{"compound": "BaGe7P12", "space_group": "R-3", "system": "at 300 K", "method": "DFT-r2SCAN", "phonon thermal conductivity along the a axis [W m⁻¹ K⁻¹]": 3.8, "b-axis lattice thermal conductivity [W m⁻¹ K⁻¹]": 3.8, "lattice thermal conductivity along the c axis [W m⁻¹ K⁻¹]": 2.8}
{"compound": "Ba4FeRuO8", "space_group": "Cmmm", "system": "at 600 K", "method": "r²SCAN+U", "lattice thermal conductivity [W m⁻¹ K⁻¹]": 2.6, "lattice thermal conductivity κl in the absence of isotopic disorder [W m⁻¹ K⁻¹]": 2.6, "κL at 100 nm grain size [W m⁻¹ K⁻¹]": 2.0, "thermal diffusivity of the lattice [mm²/s]": 1.0, "volumetric heat capacity at constant volume [MJ/(m³ K)]": 2.56, "heat-capacity-weighted anharmonic phonon linewidth as a percentage of frequency": 5.3}